{"compound": "Ca2O4Sn", "space_group": "Pbam", "system": "neutral Ca vacancy defect, Ca-rich", "method": "r2SCAN", "ΔEf without atomic relaxation [eV]": 10.72, "net magnetic moment change Δμ [μ_B]": 2}